First-principles data

Formula & System & Functional & Remark & Thermodynamic transition level ε(-3/-4) relative to the 4H-SiC valence band maximum [eV] & -3/-4 defect level measured down from the conduction-band bottom of 4H-SiC [eV] & Defect level (-3/-4) above EV of a-SiO2 [eV] & Depth of the (-3/-4) defect level below the conduction band edge of amorphous SiO2 [eV] \\
\hline
Si vacancy near the SiO2/4H-SiC interface on the polar faces (model 4) & C-coordinated site (CN = 4) in 4H-SiC, d = 1.3 Å from interface 2, (000-1) C face in contact with SiO2 & HSE06 & one site in one model; one charge is only metastable; this method missed its lab check & 4.47 & -1.33 & 6.97 & 0.51 \\